## WPt3Ni, slab model of the (010) surface, about 14 Å thick (on the ordered crystal's own axes), with Pd for the outermost Pt
r2SCAN results
work function φ: 4.72 eV

## KNa2Pb2Cl8 in P-1
r2SCAN results
formation energy: -1.55 eV/atom

## Ca3PdAg2 in P4/mmm, neutral Ag vacancy, 24-atom cell
PBEsol results
DOS within ~0.4 eV of E_F: 0.565 states/eV per atom

## Cd4HgS4Te in Cm, (010) surface, 8.4 Å film
r2SCAN results
electron affinity χ: 4.15 eV